Computed values

Task: estimate the transition-state theory with Eckart tunneling on ωB97M-V//ωB97X-D3(BJ) result for the gas-phase reaction Hf(CH3O)3Cp + cyclo[NHSiH2NHSiH2] → Hf(NHSiH2NHSiH2(cyclo[CHCHCHCHCH]))(CH3O)3 (second reactant: a molecular model of a silazane ring of two Si; surface modeled: silicon nitride) (remark: not checked against measurements; another of the model's groups binds in the highest saddle, which may lie too low; a structure keeps a stray imaginary mode).
Answer: base-10 logarithm of the limiting high-pressure rate constant k_∞ in cm³ molecule⁻¹ s⁻¹ at 100 °C -25.7, base-10 logarithm of the limiting high-pressure rate constant k_∞ in cm³ molecule⁻¹ s⁻¹ at 200 °C -23.7, base-10 logarithm of the limiting high-pressure rate constant k_∞ in cm³ molecule⁻¹ s⁻¹ at 300 °C -22.4 and base-10 logarithm of the limiting high-pressure rate constant k_∞ in cm³ molecule⁻¹ s⁻¹ at 400 °C -21.4

Task: estimate the HSE06 result for a vacant Hf site in hafnon (HfSiO4) (total magnetic moment 1 μB for q = -3 and 0 μB for q = -4) (remark: one charge is never the lowest (negative U); such energies were too low in their lab check).
Answer: vertical PL energy, conduction band electron captured by the defect at q = -3 3.74 eV, vertical photoionisation energy for electron release from charge state -4 6.21 eV, vertical emission energy for radiative hole capture at charge state -4 1.03 eV and optical ionization energy (vertical) for hole detrapping from charge -3 3.50 eV

Q: What does rev-vdW-DF2 give for the reaction AlCl3* → AlCl2* + Cl* on Al-terminated θ-CuAl2(001) precovered with 15.7 Al per nm² (surface cell area 1.46 nm²)?
A: The aluminum-chlorine distance in the activated complex (bond being broken) is 2.86 Å, the absolute value of the transition-state imaginary frequency, frozen slab is 87 cm⁻¹, the net QTAIM charge on the adsorbate in the transition state is -1.34 e and the E_ZPE(TS) − E_ZPE(IS) is -0.02 eV.

Task: estimate the r²SCAN+rVV10//rev-vdW-DF2 result for the reaction CH2NH2* → CH2NH* + H* on Ru(10-15) (remark: not checked against measurements).
Answer: reaction energy at infinite separation of the adsorbed species -0.35 eV

Q: What does PBEsol give for the band of the symmetric Si-H stretch of SiH3 bonded to Si (one mode per cell) at the reacting site after the step Si2H6(g) → Si2H5* + H* (at the two atoms of one dimer (bare Si and bare Ge)) on otherwise H-covered Si(001)-2×1 (2.4 nm² cell) (remark: not checked against measurements; the product may have lower forms; rough, from few k-points)?
A: The in-plane infrared intensity I_x + I_y per cell is 50 km/mol.

Q: What does r²SCAN-D4//PBE0-D3(BJ) give for the gas-phase reaction SiCpMe3 → SiMe3 + Cp (remark: not checked against measurements)?
A: The bond-breaking enthalpy at 298 K is 292.3 kJ mol⁻¹.

Task: estimate the binary-encounter-Bethe (BEB) theory on Hartree-Fock orbitals with an ωB97M-V threshold result for gaseous BF3(NH3) (name: amminetrifluoroboron) (remark: not checked against measurements; its ionization threshold is unsure).
Answer: Maxwellian electron-impact ionization rate coefficient at T_e = 2 eV 1.6e-17 m³/s, Maxwellian electron-impact ionization rate coefficient at T_e = 3 eV 2.6e-16 m³/s, Maxwellian electron-impact ionization rate coefficient at T_e = 5 eV 3.1e-15 m³/s and Maxwellian electron-impact ionization rate coefficient at T_e = 10 eV 2.7e-14 m³/s

Q: What does HSE06 give for an Ag dopant on a Hf site in m-HfO2 (total magnetic moment 1 μB for q = -2 and 0 μB for q = -3) (remark: such energies were too low in their lab check)?
A: The vertical PL energy, conduction band electron captured by the defect at q = -2 is 1.47 eV and the vertical photoionisation energy for electron release from charge state -3 is 3.85 eV.

Q: What does LDA give for monoclinic ZrO2 (P21/c), 6.25% Ce on cation sites, with adjacent dopant planes stacked along the polar phase's c axis (fully relaxed Zr30Ce2O64 supercell) (remark: not checked against measurements)?
A: The orientationally averaged ε_∞ is 5.44.

Task: estimate the transition-state theory on rev-vdW-DF2//r²SCAN+rVV10 (no better than guessing on published processes) result for the initial uptake of dichlorobis(cyclopentadienyl)hafnium after the inhibitor acetylacetone (enol) (100 Pa; a full layer wherever it stays) on bare W(110) vs. a-SiO2 (4.1 OH/nm²) (precursor pressure of 10 Pa) (remark: this method missed its lab check on sticking probabilities; first steps on ideal surfaces, not a film's selectivity; one patch of a glass that a learned potential made; the limits are for a further step that takes 1 s or no time; the reference surface relaxed to a lower form; the slab has a lower form; this approach missed its lab check on selectivity; uptake on SiO2 may be too low; uptake on W(110) may be too high).
Answer: lower bound on log10 of the ratio of uptake rates, W(110) to SiO2, at 150 °C -16.5, lower bound on log10 of the ratio of uptake rates, W(110) to SiO2, at 250 °C -15.6, lower bound on log10 of the ratio of uptake rates, W(110) to SiO2, at 350 °C -15.0, log10(uptake rate on W(110) / uptake rate on SiO2) at 150 °C, upper limit -4.3, log10(uptake rate on W(110) / uptake rate on SiO2) at 250 °C, upper limit -3.2 and log10(uptake rate on W(110) / uptake rate on SiO2) at 350 °C, upper limit -2.5

Task: estimate the r²SCAN on r²SCAN+rVV10 geometries result for a C atom (bonded to 2 H, C and In, and to Zn of the surface) of intact adsorbed InEt3 on bare amorphous InGaZnO4 substrate (adsorption density 0.86 nm⁻²) (remark: one small patch, and a learned potential made the glass; at best metastable, as a reacted form is lower).
Answer: ground-state q_Bader(C) -0.36 e, Bader charge on C in the core-hole state, including the charge of the hole -1.20 e and adsorbate's uptake of Bader electrons in response to core ionisation (overstates the charge transfer) 0.21

Task: estimate the HSE06 on r²SCAN geometries result for the intrinsic stacking fault (ISF) on (111) in ZnTe (F-43m, cubic) (2% biaxial tensile strain in the plane, periodic repeat of 49 Å) (remark: not checked against measurements).
Answer: theoretical bandgap of the fault-free crystal 1.962 eV

Task: estimate the PBEsol result for cation-deficient wurtzite Al0.75Sc0.25N with 4.17% of cation sites vacant to compensate Hf on 12.5% of cation sites (zero pressure, single Al28Sc12Hf6N48 SQS realization, uniform (no nucleation or domain walls) switching through the layered hexagonal structure) (remark: not checked against measurements).
Answer: transition-state energy for polarization switching, relative to the initial polar state 45.6 meV per formula unit, end-point energy difference of the switching path (final minus initial) at fixed dopant arrangement 27.4 meV per formula unit and half of the polarisation reversal 2P_s along the c-axis 85.1 μC/cm2

Q: What does r²SCAN+rVV10 + SOC give for Ga-substitutional Mg in freestanding ML GaSe (remark: such values missed their lab check)?
A: The E(+/0) - E_VBM is 0.08 eV, the E_CBM - E(+/0) is 2.49 eV, the defect level ε(+1/0) with respect to the vacuum level is -5.98 eV, the E(0/-) - E_VBM is 0.90 eV, the E_CBM - E(0/-) is 1.67 eV and the defect level ε(0/-1) with respect to the vacuum level is -5.16 eV.

Q: What does optB88-vdW//r²SCAN+rVV10 give for the reaction [C2H3O2]* + Ru(acac)3 → acac* + [C2H3O2]Ru(acac)2 (Ru(acac)3 = tris(acetylacetonato)ruthenium) at a full inhibitor layer of acetic acid (bound by AcOH + NH2* → C2H3O2* + NH3; 4.3 per nm²) on non-crystalline Si3N4 with 4.3 surface NH2 and 4.3 surface NH per square nanometer (1.16 nm² supercell) (remark: not checked against measurements; crowded by its periodic images; from a constrained structure, not a true saddle; its edge-sharing tetrahedra may be unusually reactive; one patch of a glass that a learned potential made; the slab has a lower form)?
A: The ΔE‡ (from the adsorbed state) is 4.15 eV.

Task: estimate the RPBE//rev-vdW-DF2 result for adsorbed CH2CNH on Hf/N-terminated HfN(100) (remark: the same calculation in rev-vdW-DF2 missed its lab check on binding energies).
Answer: adsorption Gibbs free energy ΔG_ads(T, p) at T = 200 °C and p = 10 Pa, harmonic approximation -0.41 eV, adsorption Gibbs free energy ΔG_ads(T, p) at T = 300 °C and p = 10 Pa, harmonic approximation -0.12 eV and adsorption Gibbs free energy ΔG_ads(T, p) at T = 400 °C and p = 10 Pa, harmonic approximation 0.15 eV

Q: What does HSE06 on r²SCAN+rVV10 geometries give for wurtzite-structure AlN with 33.3% of its cation sites occupied by Cr (zero pressure, single Al32Cr16N48 SQS realization, uniform (no nucleation or domain walls) switching through the layered hexagonal structure) (remark: a structure has almost no gap, so the k-mesh may be too coarse; an electronic state is unsure)?
A: The theoretical band gap (at the transition state) is 1.22 eV.

Q: What does r²SCAN-D4//PBE0-D3(BJ) give for the gas-phase reaction Nb(NEtMe)5 + NH3 → Nb(NH2)(NEtMe)4 + HNEtMe (remark: not checked against measurements; the barrier from the reactants' complex may be much higher)?
A: The Δ‡H (one step, 298 K, from separated reactants) is 24.7 kJ mol⁻¹.

Q: What does HSE06 on r²SCAN+rVV10 geometries give for Zr dopant on the Hf site at the 180° (100) domain wall in orthorhombic Pca2_1 HfO2 (tetragonal mode preserved across the wall, polar layers in registry, charge state 0, defect at (0, 0, 0) in the nonpolar parent cell, one defect per 51 Å² of wall, wall motion with O remaining inside its cation tetrahedron) (remark: not checked against measurements; the fixed cell favours places midway through a step; depends on the cell's width)?
A: The energy barrier for the DW to step through the point defect, easy direction of motion is 0.294 eV, the energy barrier for the domain wall to step through the defect in the harder direction is 0.294 eV, the overall energy barrier for the domain wall to pass the defect, easier direction is 0.342 eV and the overall migration barrier of the domain wall past the defect in the harder direction is 0.342 eV.

Q: What does PBEsol + Boltzmann transport with a constant mean free path give for antiperovskite Sc3InN (Pm-3m) (r2SCAN structure) (remark: the same calculation in r2SCAN missed its lab check)?
A: The ordinary Hall effect (OHE) coefficient at 295 K (weak field, negative for electrons) is -3.86 ×10⁻¹⁰ m³/C.

Q: What does harmonic transition-state theory on optB88-vdW//rev-vdW-DF2 give for the reaction TiCpCl3* + H* → TiCl3* + CpH* on N/Ti-terminated TiN(100) (remark: the same calculation in rev-vdW-DF2 missed its lab check on barriers; the saddle is only one stage's, and another may be higher; a lower minimum lies just before the saddle; DFT didn't follow the whole path)?
A: The log10 of the forward rate constant in site⁻¹ s⁻¹ at 200 °C and unit coverages is 10.5, the log10 of the forward rate constant in site⁻¹ s⁻¹ at 300 °C and unit coverages is 10.7 and the log10 of the forward rate constant in site⁻¹ s⁻¹ at 400 °C and unit coverages is 10.9.

Task: estimate the B2GP-PLYP-D3(BJ)//ωB97X-D3(BJ) result for gaseous SnCl(NMe2) (name: chloro(dimethylamido)tin) (remark: not checked against measurements; a structure keeps a stray imaginary mode).
Answer: adiabatic ionization energy 7.91 eV

Q: What does HSE06 on r²SCAN geometries give for an O atom (bonded to 4 In; 3.97 Å from the defect) at an O vacancy (charge +2; the missing O was bonded to 4 In; nearest metals In at 2.1 Å, In at 2.4 Å, In at 2.5 Å, In at 2.6 Å and Zn at 3.7 Å) in amorphous 5:1:3 indium-gallium-zinc oxide (remark: such values missed their lab check; a learned potential made the glass; the sign means little, as η is near 1)?
A: The ¹⁷O quadrupolar coupling constant C_Q is -1.32 MHz.

Task: estimate the RPBE ΔSCF on r²SCAN+rVV10 geometries result for an O atom (in O2; bonded to O, and to 2 Cu of the surface; one of 2 alike) of reacted O3 (split into O (on Cu) and O2 (on Cu)) on clean (100) surface of copper (adsorption density 0.99 nm⁻²) (remark: other products may be lower).
Answer: O 1s core-level binding energy relative to E_F (calibrated against one experimental peak) 530.36 eV